Computed values

Compound, Space group, System, Functional, Remark, Result
benzene adsorbed on bare Cu2O(111), -, "molecular adsorption, coverage 0.81 nm⁻²", rev-vdW-DF2//r2SCAN+rVV10, -, adsorption energy (negative if bound) -0.94 eV
bare W(110) surface, -, "reaction Hf(OtBu)4 → Hf(OtBu)3* + OtBu* (Hf(OtBu)4 = tetrakis(tert-butoxo)hafnium) at a full inhibitor layer of butanethiol (bound by BuSH → C4H9* + S* + ½ H2; 2.7 per nm²), less one molecule per cell,, in-plane cell area 1.48 nm², pressure of the gas 10 Pa", transition-state theory on rev-vdW-DF2//r2SCAN+rVV10, "not checked against measurements; from a constrained structure, not a true saddle; the inhibitors move aside, over an unknown barrier; the product can fall back, so it assumes a further step that takes 1 s; with estimated vibrations", "log10 of the net rate per site in s⁻¹, ignoring competing reactions (150 °C) -19.7; log10 of the net rate per site in s⁻¹, ignoring competing reactions (250 °C) -20.1; log10 of the net rate per site in s⁻¹, ignoring competing reactions (350 °C) -20.4"
amorphous In-Zn oxide (In:Zn = 1:1), -, "O atom (bonded to 3 In and 1 Zn at 2.06 to 2.27 Å), defect-free, quenched sample 3", r²SCAN, such values missed their lab check; a learned potential made the glass, quadrupole coupling C_Q of ¹⁷O -1.92 MHz; field-gradient asymmetry η 0.37
bare p(2×2)-reconstructed Si0.5Ge0.5(100) surface with buckled dimers, -, "recoil ejection of Ge from the surface, kick 25° from the outward normal at a random open azimuth to the Ge atom, which has 2 Ge-Ge and 1 Ge-Si bonds to the surface and is outermost, 1.22 nm² cell at 0 K, one trajectory after a recoil of 6.7 eV", r2SCAN molecular dynamics, -, kinetic energy of the Ge along the normal (at 13.9 fs) 4.80 eV; kinetic energy of the Ge along the normal (at 28.49 fs) 3.41 eV; kinetic energy of the Ge along the normal (at 49.69 fs) 1.86 eV; kinetic energy of the Ge along the normal (at 76.74 fs) 0.98 eV; kinetic energy of the Ge along the normal (at 108.53 fs) 0.53 eV; kinetic energy of the Ge along the normal (at 160.21 fs) 0.27 eV
B4 ZnO, -, "Fe-on-Zn substitution (Fe_Zn), q = +1, spin state 2S = 5", HSE06, -, on-site force constant of Fe (softest direction) 19.5 eV/Å²; on-site force constant of Fe (intermediate direction) 20.9 eV/Å²; on-site force constant of Fe (stiffest direction) 20.9 eV/Å²
free-standing (112) slab of tetragonal (P42/nmc) HfO2 with 8 cation layers, -, "surface cell repeated 1 by 2, nothing adsorbed, indexed using cell edges of 3.6, 3.6 and 5.2 Å", PBEsol on r2SCAN+rVV10 geometries, not checked against measurements; it may have no barrier to the lower form; only metastable, surface energy (mean of both faces) 1.69 J/m²; energy relative to the bulk monoclinic (P21/c) phase 612.9 meV per cation; magnitude of the difference between its faces' vacuum levels 0.00 eV
substitutional Mn_Ti at the 180° domain boundary on (100) in tetragonal PbTiO3, -, "under SrTiO3 epitaxial constraint on a and b, charge state 0, defect at (0.5, 0.5, 0.5) in paraelectric-cell coordinates, wall area per defect 65 Å²", r2SCAN+rVV10, -, shortest bond of Mn (at its best place at the wall) 1.82 Å; Bader charge of Mn (at its best place at the wall) 1.99 e; magnetic moment of Mn (at its best place at the wall) 2.66 μB; shortest bond of Mn (in its preferred domain) 1.78 Å; Bader charge of Mn (in its preferred domain) 1.98 e; magnetic moment of Mn (in its preferred domain) 2.63 μB
O vacancy close to the o-Hf0.5Zr0.5O2(100)/a-SiO2 heterointerface, -, "0.6 Å into the amorphous SiO2 from interface 1, at a site bonded to 1 Hf + 1 Si, Fermi level at the VBM of orthorhombic Hf0.5Zr0.5O2, against O2 molecules", r²SCAN, one site in one model; not checked against measurements, formation energy (charge +1) 3.21 eV; formation energy (charge 0) 5.28 eV
zinc-blende ZnSe, F-43m, P-on-Zn substitution (P_Zn), G0W0@r2SCAN + r2SCAN relaxation energies, a charge may not be stable; an unsure finite-size correction; the host's gap may be too narrow; not converged with the cell's size; not checked against measurements, transition level above valence band (+3/+2) 0.40 eV
the reaction Al(CH3)2* + CoCl2* → Al(CH3)2Cl* + CoCl* on Al/Co-terminated CoAl(110), -, -, rev-vdW-DF2, "this method missed its lab check; the saddle has no imaginary mode on a rigid slab; close to its periodic image, so may depend on the cell's size; a lower path, on which other bonds change too, may exist; the barrier may be too low, as DFT didn't follow the whole path", activation barrier from the separately adsorbed reactants 0.37 eV
Ru(0001) at full monolayer H* coverage on fcc sites, -, "(dimethylamino)trimethylsilane adsorbed, A = 1.01 nm² per cell", r2SCAN+rVV10, -, shortest distance from the molecule's H to the surface's Ru 2.95 Å; net Bader charge of the adsorbed molecule 0.04 e
rutile SnO2, P4_2/mnm, "Fe-on-Sn substitution (Fe_Sn), charge state +1, 3 unpaired electrons, free-carrier scattering neglected, defect concentration 1 × 10²⁰ cm⁻³, directionally averaged", HSE06 (partly with r2SCAN force constants) + T-matrix and Boltzmann transport, the same calculation in r2SCAN missed its lab check on dopants that give free carriers; the defect's scattering is probably a little low; leaves out scattering by the defect's spin or reorientation; the change in the bonds probably reaches beyond the atoms calculated, lattice thermal conductivity at 200 K 58.3 W/(m K); lattice thermal conductivity at 400 K 28.4 W/(m K); lattice thermal conductivity at 600 K 18.8 W/(m K)
an isolated pair of neutral Tc and Ir atoms, -, "lowest electronic state found, relative to the separate atoms", scalar-relativistic MP2, not checked against measurements, interaction energy (0.35 Å apart) 11005.4 eV; interaction energy (0.4 Å apart) 7548.3 eV
rutile TiO2, P42/mnm, C on Ti's site, DD-RSH-CAM, -, highest stable charge 4 e; lowest stable charge 0.00 e
the gas-phase dissociative electron attachment e⁻ + AlH(NMe2)2 → Al(NMe2)2 + H⁻, -, -, ωB97M-V//ωB97X-D3(BJ), not checked against measurements, thermochemical threshold energy at 0 K 3.05 eV
gas-phase ion-pair formation e⁻ + BMe2(NMe2) → BMe2⁺ + NMe2⁻ + e⁻, -, -, B2GP-PLYP-D3(BJ)//ωB97X-D3(BJ), not checked against measurements, thermochemical threshold energy at 0 K 10.76 eV
two-atom system of uncharged C and Tc in free space, -, "lowest electronic state found, head-on collision, vs. center-of-mass energy", scalar-relativistic ωB97M-V, not checked against measurements, distance of closest approach (at 1 eV) 1.247 Å; distance of closest approach (at 3 eV) 1.211 Å; distance of closest approach (at 10 eV) 1.123 Å; distance of closest approach (at 30 eV) 0.989 Å; distance of closest approach (at 100 eV) 0.801 Å; distance of closest approach (at 300 eV) 0.605 Å
"Si (001) (2×1 phase, H-capped elsewhere)", -, "band of the Si-Si stretch of SiH3 bonded to Si (mixed with the motion of the slab's own bonds; one mode per cell) at the reacting site after the step Si2H6(g) → SiH3* + SiH3* (at the two atoms of one dimer (bare Si and bare Ge)), in-plane cell area of 2.4 nm²", r2SCAN+rVV10, the product may have lower forms, harmonic wavenumber 462 cm-1; harmonic wavenumber with D in place of H 454 cm-1
gas-phase atomization of AgI to Ag + I, -, -, CCSD(T)//ωB97X-D3(BJ), "not checked against measurements; includes a large, rough spin-orbit shift", bond dissociation energy at 0 K 2.35 eV
isolated vanadium atom on a free-standing hexagonal BN monolayer with a single nitrogen vacancy, -, -, r2SCAN+rVV10, this method missed its lab check; the top is a crossing of two electronic states, energy relative to the free atom (at the transition state for passing through) -0.88 eV; energy relative to bulk V (at the transition state for passing through) 4.04 eV; energy relative to an adatom on the pristine sheet (at the transition state for passing through) -0.21 eV
gaseous CuBr, -, name: copper monobromide, ωB97X-D3(BJ), -, Cu-Br distance 2.210 Å
O(2×1)/Mo(110) with threefold-hollow adsorption at θ_O = 0.5, -, "surface Mo atom (bonded to O and 10 Mo, and to C and Ru of the adsorbate; 1.2 Å below the adsorbate-free surface's top heavy atom; one of 2 alike) beside reacted tricarbonyl(2,3-dimethylbutadiene)ruthenium (split into C8H10O2Ru (on Mo and O) and CO (on Mo)), areal coverage of 0.89 per square nanometer", r2SCAN ΔSCF on r2SCAN+rVV10 geometries, "its lab check passed, but had no case like this; other products may be lower", "core-level Mo 3d5/2 binding energy (from the Fermi level, calibrated to one measured line) 227.91 eV; core-level Mo 3d5/2 binding-energy shift (relative to the substrate's own line) 0.01 eV; initial-state part of the Mo 3d5/2 shift (relative to the substrate's own line) 0.05 eV; final-state (screening) part of the Mo 3d5/2 shift (relative to the substrate's own line) -0.04 eV"
pristine Cu(111), -, "intact adsorbed EtSH, areal coverage of 1.14 per square nanometer", r2SCAN on r2SCAN+rVV10 geometries, -, work function with the adsorbate 3.80 eV
a shorted capacitor of wurtzite Al0.67Sc0.33N (0001) between V-ended VN(111) electrodes, -, "8 cation planes thick, ordered alloy with zigzag chains of the rarer cation, rock-salt VN strained to fit the film, abrupt single-domain model", r2SCAN+rVV10, this method missed its lab check; an electrode reconstructed; includes any change in the interface's bonding, "change in the electron barrier on polarization switching (pointing away from the electrode minus toward it) -0.80 eV; change in the electron barrier on polarization switching (pointing away from the electrode minus toward it, scaled to a thick film) -0.75 eV; effective screening length -0.031 Å"